## hydroxylated cubic bixbyite In₂O₃(111) (3.4 bridging OH/nm²), surface In atom (bonded to 5 O; 1.5 Å below the adsorbate-free surface's top heavy atom) beside reacted Hf(NEtMe)4 (turned into C12H33HfN4 (with H from the slab, on O)), surface coverage 0.56 nm⁻²
PBEsol ΔSCF on r2SCAN+rVV10 geometries results
remark: its lab check passed, but had no case like this; other products may be lower; less sure, as electrons probably drifted into a level that the hole pulls down
In 3d5/2 core-level shift with respect to the substrate line: 0.39 eV